DFT results

formula  symmetry  system  functional  total spin population on the Fe atoms [electrons]  total spin population on the Hf atoms [electrons]  total spin population on the O atoms [electrons]
monoclinic hafnium dioxide  P2_1/c, #14  Fe dopant on a Hf site, defect charge -1, electron spin 5/2, point symmetry ~C1  r²SCAN on HSE06 geometries  4.20  0.04  0.77